First-principles data

Task: estimate the DFT-r2SCAN result for BaMg6Sn6 intermetallic (Immm, No. 71).
Answer: Drude plasma frequency 3.95 eV, √⟨v_F²⟩ 5.89 ×10⁵ m/s, λ × ρ_0 20.1 ×10⁻¹⁶ Ω m², ω_p,min 2.90 eV, maximum plasma frequency 4.72 eV and figure of merit ρλ along the optimal transport axis 14.5 ×10⁻¹⁶ Ω m²

Q: What does DFT-r2SCAN give for Sc2Cr2C3 (scandium chromium carbide) (C2/m, No. 12)?
A: The Drude plasma frequency is 2.03 eV, the √⟨v_F²⟩ is 2.17 ×10⁵ m/s, the λ × ρ_0 is 30.1 ×10⁻¹⁶ Ω m², the ω_p,min is 1.45 eV, the maximum plasma frequency is 2.55 eV and the figure of merit ρλ along the optimal transport axis is 19.2 ×10⁻¹⁶ Ω m².

Q: What does DFT-r2SCAN give for NiPtP (nickel platinum phosphide) (P21/m, No. 11)?
A: The Drude plasma frequency is 5.16 eV, the √⟨v_F²⟩ is 6.37 ×10⁵ m/s, the λ × ρ_0 is 12.3 ×10⁻¹⁶ Ω m², the ω_p,min is 4.84 eV, the maximum plasma frequency is 5.59 eV and the figure of merit ρλ along the optimal transport axis is 10.3 ×10⁻¹⁶ Ω m².

Q: What does DFT-r2SCAN give for Sc3Cu9Ga2 (Immm)?
A: The Drude plasma frequency is 4.25 eV, the √⟨v_F²⟩ is 4.66 ×10⁵ m/s, the λ × ρ_0 is 13.5 ×10⁻¹⁶ Ω m², the ω_p,min is 3.72 eV, the maximum plasma frequency is 4.95 eV and the figure of merit ρλ along the optimal transport axis is 10.0 ×10⁻¹⁶ Ω m².

Task: estimate the DFT-r2SCAN result for MoCrC (molybdenum chromium carbide) (P21/c, No. 14).
Answer: Drude plasma frequency 2.31 eV, √⟨v_F²⟩ 1.93 ×10⁵ m/s, λ × ρ_0 19.0 ×10⁻¹⁶ Ω m², ω_p,min 1.84 eV, maximum plasma frequency 2.62 eV and figure of merit ρλ along the optimal transport axis 15.6 ×10⁻¹⁶ Ω m²

Q: What does DFT-r2SCAN give for Y2Pd7Al12 intermetallic (P-6, No. 174)?
A: The Drude plasma frequency is 3.46 eV, the √⟨v_F²⟩ is 6.15 ×10⁵ m/s, the λ × ρ_0 is 26.8 ×10⁻¹⁶ Ω m², the ω_p,min is 2.08 eV, the maximum plasma frequency is 5.22 eV and the figure of merit ρλ along the optimal transport axis is 12.3 ×10⁻¹⁶ Ω m².

Task: estimate the DFT-r2SCAN result for Tb2Re3Si5 (terbium rhenium silicide) (P4/mnc, No. 128).
Answer: Drude plasma frequency 1.96 eV, √⟨v_F²⟩ 2.62 ×10⁵ m/s, λ × ρ_0 36.5 ×10⁻¹⁶ Ω m², ω_p,min 1.21 eV, maximum plasma frequency 2.93 eV and figure of merit ρλ along the optimal transport axis 17.6 ×10⁻¹⁶ Ω m²

Q: What does DFT-r2SCAN give for NiCu3Al2 (Cmmm)?
A: The Drude plasma frequency is 7.21 eV, the √⟨v_F²⟩ is 8.38 ×10⁵ m/s, the λ × ρ_0 is 8.12 ×10⁻¹⁶ Ω m², the ω_p,min is 6.94 eV, the maximum plasma frequency is 7.46 eV and the figure of merit ρλ along the optimal transport axis is 7.90 ×10⁻¹⁶ Ω m².

Task: estimate the DFT-r2SCAN result for Po1 Ti1 (P63/mmc, No. 194).
Answer: Drude plasma frequency 1.55 eV, √⟨v_F²⟩ 1.77 ×10⁵ m/s, λ × ρ_0 45.9 ×10⁻¹⁶ Ω m², ω_p,min 1.51 eV, maximum plasma frequency 1.64 eV and figure of merit ρλ along the optimal transport axis 35.9 ×10⁻¹⁶ Ω m²

Q: What does DFT-r2SCAN give for ordered Sc3As0.5P1.5 (P21/m, No. 11)?
A: The Drude plasma frequency is 1.71 eV, the √⟨v_F²⟩ is 1.95 ×10⁵ m/s, the λ × ρ_0 is 34.7 ×10⁻¹⁶ Ω m², the ω_p,min is 1.21 eV, the maximum plasma frequency is 2.18 eV and the figure of merit ρλ along the optimal transport axis is 22.8 ×10⁻¹⁶ Ω m².

Task: estimate the DFT-r2SCAN result for Zr5AlPb3 (P63/mcm).
Answer: Drude plasma frequency 2.58 eV, √⟨v_F²⟩ 2.93 ×10⁵ m/s, λ × ρ_0 24.3 ×10⁻¹⁶ Ω m², ω_p,min 1.86 eV, maximum plasma frequency 3.60 eV and figure of merit ρλ along the optimal transport axis 13.8 ×10⁻¹⁶ Ω m²

Task: estimate the DFT-r2SCAN result for Y3Mg3IrCu2 intermetallic (P-62m, No. 189).
Answer: Drude plasma frequency 3.42 eV, √⟨v_F²⟩ 3.27 ×10⁵ m/s, λ × ρ_0 15.3 ×10⁻¹⁶ Ω m², ω_p,min 2.70 eV, maximum plasma frequency 4.52 eV and figure of merit ρλ along the optimal transport axis 9.58 ×10⁻¹⁶ Ω m²

Task: estimate the DFT-r2SCAN result for IrSnAs (iridium tin arsenide) (P21/c, No. 14).
Answer: Drude plasma frequency 3.28 eV, √⟨v_F²⟩ 4.72 ×10⁵ m/s, λ × ρ_0 23.6 ×10⁻¹⁶ Ω m², ω_p,min 2.51 eV, maximum plasma frequency 3.96 eV and figure of merit ρλ along the optimal transport axis 16.7 ×10⁻¹⁶ Ω m²

Task: estimate the r²SCAN+rVV10 result for ordered Sr4As0.5P2.5 (I-4, No. 82).
Answer: Drude plasma frequency 1.72 eV, √⟨v_F²⟩ 1.80 ×10⁵ m/s, λ × ρ_0 34.2 ×10⁻¹⁶ Ω m², ω_p,min 1.71 eV, maximum plasma frequency 1.72 eV and figure of merit ρλ along the optimal transport axis 34.1 ×10⁻¹⁶ Ω m²

Q: What does DFT-r2SCAN give for Ta4VSi3 (tantalum vanadium silicide) (I4/mcm, No. 140)?
A: The Drude plasma frequency is 2.65 eV, the √⟨v_F²⟩ is 3.11 ×10⁵ m/s, the λ × ρ_0 is 24.0 ×10⁻¹⁶ Ω m², the ω_p,min is 2.58 eV, the maximum plasma frequency is 2.79 eV and the figure of merit ρλ along the optimal transport axis is 23.1 ×10⁻¹⁶ Ω m².

Q: What does DFT-r2SCAN give for Sc2FeRh5B2 (P4/mbm)?
A: The Drude plasma frequency is 2.52 eV, the √⟨v_F²⟩ is 3.34 ×10⁵ m/s, the λ × ρ_0 is 30.6 ×10⁻¹⁶ Ω m², the ω_p,min is 1.74 eV, the maximum plasma frequency is 3.60 eV and the figure of merit ρλ along the optimal transport axis is 16.0 ×10⁻¹⁶ Ω m².

Task: estimate the DFT-r2SCAN result for TiRh4Pt4 (Cm).
Answer: Drude plasma frequency 3.79 eV, √⟨v_F²⟩ 2.83 ×10⁵ m/s, λ × ρ_0 10.8 ×10⁻¹⁶ Ω m², ω_p,min 3.56 eV, maximum plasma frequency 4.14 eV and figure of merit ρλ along the optimal transport axis 9.30 ×10⁻¹⁶ Ω m²

Q: What does DFT-r2SCAN give for Zr4Nb2Ga3N3 (zirconium niobium gallium nitride) (C2/c, No. 15)?
A: The Drude plasma frequency is 3.10 eV, the √⟨v_F²⟩ is 3.56 ×10⁵ m/s, the λ × ρ_0 is 20.1 ×10⁻¹⁶ Ω m², the ω_p,min is 2.07 eV, the maximum plasma frequency is 3.65 eV and the figure of merit ρλ along the optimal transport axis is 15.1 ×10⁻¹⁶ Ω m².

Task: estimate the DFT-r2SCAN result for Sr2ScNi9 intermetallic (R-3m, No. 166).
Answer: Drude plasma frequency 2.90 eV, √⟨v_F²⟩ 2.72 ×10⁵ m/s, λ × ρ_0 17.6 ×10⁻¹⁶ Ω m², ω_p,min 2.21 eV, maximum plasma frequency 3.19 eV and figure of merit ρλ along the optimal transport axis 15.0 ×10⁻¹⁶ Ω m²

Q: What does DFT-r2SCAN give for MnNiGa2 intermetallic (P4/mmm, No. 123)?
A: The Drude plasma frequency is 5.58 eV, the √⟨v_F²⟩ is 5.91 ×10⁵ m/s, the λ × ρ_0 is 10.3 ×10⁻¹⁶ Ω m², the ω_p,min is 5.02 eV, the maximum plasma frequency is 6.57 eV and the figure of merit ρλ along the optimal transport axis is 9.38 ×10⁻¹⁶ Ω m².

Q: What does r²SCAN+rVV10 give for Sr2RhPdBi4 (Amm2)?
A: The Drude plasma frequency is 3.06 eV, the √⟨v_F²⟩ is 5.15 ×10⁵ m/s, the λ × ρ_0 is 29.2 ×10⁻¹⁶ Ω m², the ω_p,min is 1.86 eV, the maximum plasma frequency is 3.81 eV and the figure of merit ρλ along the optimal transport axis is 20.6 ×10⁻¹⁶ Ω m².

Task: estimate the DFT-r2SCAN result for V6PtSb (vanadium platinum antimonide) (Pm-3, No. 200).
Answer: Drude plasma frequency 1.29 eV, √⟨v_F²⟩ 0.98 ×10⁵ m/s and λ × ρ_0 31.9 ×10⁻¹⁶ Ω m²

Q: What does DFT-r2SCAN give for Ti4Ga5Al (P4/m)?
A: The Drude plasma frequency is 3.50 eV, the √⟨v_F²⟩ is 3.78 ×10⁵ m/s, the λ × ρ_0 is 16.2 ×10⁻¹⁶ Ω m², the ω_p,min is 2.85 eV, the maximum plasma frequency is 3.78 eV and the figure of merit ρλ along the optimal transport axis is 14.9 ×10⁻¹⁶ Ω m².

Q: What does DFT-r2SCAN give for Mg2TiSn intermetallic (P4/mmm, No. 123)?
A: The Drude plasma frequency is 2.49 eV, the √⟨v_F²⟩ is 4.27 ×10⁵ m/s, the λ × ρ_0 is 36.3 ×10⁻¹⁶ Ω m², the ω_p,min is 1.99 eV, the maximum plasma frequency is 2.71 eV and the figure of merit ρλ along the optimal transport axis is 30.2 ×10⁻¹⁶ Ω m².

Q: What does r²SCAN+rVV10 give for Ca2As (calcium arsenide) (I4/mmm, No. 139)?
A: The Drude plasma frequency is 0.60 eV, the √⟨v_F²⟩ is 1.28 ×10⁵ m/s, the λ × ρ_0 is 206 ×10⁻¹⁶ Ω m², the ω_p,min is 0.25 eV, the maximum plasma frequency is 0.71 eV and the figure of merit ρλ along the optimal transport axis is 150 ×10⁻¹⁶ Ω m².

Q: What does DFT-r2SCAN give for hexagonal CoS?
A: The Drude plasma frequency is 2.67 eV, the √⟨v_F²⟩ is 2.67 ×10⁵ m/s, the λ × ρ_0 is 19.7 ×10⁻¹⁶ Ω m², the ω_p,min is 2.17 eV, the maximum plasma frequency is 3.47 eV and the figure of merit ρλ along the optimal transport axis is 12.4 ×10⁻¹⁶ Ω m².

Task: estimate the DFT-r2SCAN result for La2NiSn2 intermetallic (C2/m, No. 12).
Answer: Drude plasma frequency 1.59 eV, √⟨v_F²⟩ 2.22 ×10⁵ m/s, λ × ρ_0 46.9 ×10⁻¹⁶ Ω m², ω_p,min 1.35 eV, maximum plasma frequency 1.83 eV and figure of merit ρλ along the optimal transport axis 40.5 ×10⁻¹⁶ Ω m²

Task: estimate the DFT-r2SCAN result for ThZn2 (P6/mmm).
Answer: Drude plasma frequency 4.60 eV, √⟨v_F²⟩ 3.96 ×10⁵ m/s, λ × ρ_0 9.82 ×10⁻¹⁶ Ω m², ω_p,min 4.31 eV, maximum plasma frequency 5.12 eV and figure of merit ρλ along the optimal transport axis 7.82 ×10⁻¹⁶ Ω m²

Task: estimate the r²SCAN+rVV10 result for SrYTe2 (R-3m).
Answer: Drude plasma frequency 3.90 eV, √⟨v_F²⟩ 6.63 ×10⁵ m/s, λ × ρ_0 22.1 ×10⁻¹⁶ Ω m², ω_p,min 3.25 eV, maximum plasma frequency 4.19 eV and figure of merit ρλ along the optimal transport axis 19.3 ×10⁻¹⁶ Ω m²

Task: estimate the DFT-r2SCAN result for La2AgZn16 (R3m).
Answer: Drude plasma frequency 3.54 eV, √⟨v_F²⟩ 5.05 ×10⁵ m/s, λ × ρ_0 21.7 ×10⁻¹⁶ Ω m², ω_p,min 3.50 eV, maximum plasma frequency 3.61 eV and figure of merit ρλ along the optimal transport axis 21.4 ×10⁻¹⁶ Ω m²

Q: What does r²SCAN+U give for CsV2WO8 (P-3m1)?
A: The Drude plasma frequency is 1.48 eV, the √⟨v_F²⟩ is 3.82 ×10⁵ m/s, the λ × ρ_0 is 86.9 ×10⁻¹⁶ Ω m², the ω_p,min is 0.14 eV, the maximum plasma frequency is 1.81 eV and the figure of merit ρλ along the optimal transport axis is 58.1 ×10⁻¹⁶ Ω m².

Task: estimate the DFT-r2SCAN result for ScPdCuSn intermetallic (F-43m, No. 216).
Answer: Drude plasma frequency 4.33 eV, √⟨v_F²⟩ 6.00 ×10⁵ m/s and λ × ρ_0 16.1 ×10⁻¹⁶ Ω m²